Formula  System  Method  Remark  Energy of formation for charge state -2 [eV]
interstitial O in amorphous In-Ga-Zn-O with an In:Ga:Zn atomic ratio of 2:3:1  site hosting a peroxo group at defect charge 0, each O bound to two In (2.11, 2.17 Å for one and 2.12, 2.12 Å for the other), Fermi level at the bottom of the conduction band, with respect to 1/2 O₂  HSE06 (relaxed in HSE06)  a learned potential made the glass; not checked against measurements, and a related check on crystals missed; one site in one model; includes a lasting rearrangement of the glass  -1.39